tetragonal Sc₄Ta₄Sn₃Ge in I4mm by WC → density of states within about 0.4 eV of the Fermi level 0.751 states/eV per atom